DFT results

KLiZnS2 (No. 119)
functional: r2SCAN + spin-orbit coupling
valence spin splitting: 4 meV
conduction spin splitting: 0.00 meV

Rb3K3CdBr8 (No. 166)
functional: r2SCAN+rVV10
distance to the next valence band: 0.00 eV

Ba5Bi2OSe (No. 123)
functional: r2SCAN+rVV10
distance to the next valence band: 0.00 eV

CsZn2MnI8 (No. 148)
functional: r2SCAN+U+rVV10
site moments (Mn): 4.56 μB